When Ca₂ZrRuO₆ [I4/m] is calculated with WC (remark: doubtful: it includes the strain energy of another functional's geometry), the ΔE_f is -2.72 eV/atom.